Simulation summary

Al₂Ga₃As₄Sb(010) in No. 44, 8.3 Å thick film | PBEsol | EA: 3.95 eV
SrCa3O4 in R-3m, (11-20) surface, 5.2 Å film | PBE | EA: 1.70 eV